DFT results

Compound, Space group, Theory, Band gap Eg including spin-orbit coupling (r2SCAN) [eV]
AgCd2PaO6, C2/m, r2SCAN + spin-orbit coupling, 1.41